{"formula": "the reaction MoCp(CO)2(NO)* → MoCp(CO)2* + NO* on Mo(110) precovered with 11.4 O per nm²", "case": "1.75 nm² cell", "xc": "optB88-vdW//rev-vdW-DF2", "remark": "the same calculation in rev-vdW-DF2 missed its lab check on clean surfaces' barriers; the layer has a lower arrangement that the search missed; the layer rearranges into a higher form than its reference, and a lower one may exist", "saddle-point energy with respect to the gaseous reactant [eV]": -2.12, "ΔΔE_TS (covered − clean, each vs. gas phase) [eV]": 3.30}